Simulation summary

When a wurtzite-phase Al0.67Sc0.33N(0001) layer between two aluminum (111) contacts held at the same potential (8 cation planes thick, ordered alloy with zigzag chains of the rarer cation, fcc Al strained to fit the film, abrupt single-domain model, with 1/3 N removed for each outermost cation at its top interface, polarized toward the top interface) is calculated with r²SCAN+rVV10 (remark: not checked against measurements; an electrode reconstructed; an electrode reconstructed in the reference capacitor; includes any change in the interface's reconstruction), the energy change from the stoichiometric interface (relative to N2 at 0 K, uncorrected) is 4.08 eV per N removed.

When a wurtzite-phase Al0.67Sc0.33N(0001) layer between two platinum (111) contacts held at the same potential (8 cation planes thick, ordered alloy with zigzag chains of the rarer cation, fcc Pt strained to fit the film, abrupt single-domain model, with 1/3 N removed for each outermost cation at its top interface, polarized toward the top interface) is calculated with r²SCAN+rVV10 (remark: not checked against measurements; includes any change in the interface's reconstruction), the energy change from the stoichiometric interface (relative to N2 at 0 K, uncorrected) is 2.31 eV per N removed.